Simulation summary

formula; system; theory; remark; ¹⁷O NMR quadrupolar coupling parameter C_Q [MHz]; asymmetry parameter η of the electric field gradient tensor
InGaZnO4 (amorphous, low density, 5.24 g/cm³); O atom (bonded to 3 In and 1 Ga at 2.06 to 2.30 Å), pristine, quenched model 5; r²SCAN; "such values missed their lab check; a learned potential made the glass"; 2.53; 0.39